DFT results

DFT-r2SCAN run on monoclinic HfO2, In_Hf-H_i complex, charge 0, atom: In with 7 O at 2.09 to 2.38 Å, part of the defect finished: QTAIM atomic charge of In in the ground state = 2.01 e